Computed values

compound  symmetry  functional  longitudinal speed of sound in a polycrystal [km/s]  transverse speed of sound in a polycrystal [km/s]  elastic Debye temperature [K]
cubic NiNbSi  F-43m, #216  MACE-MPA-0 (machine-learned potential)  6.396  3.261  440.4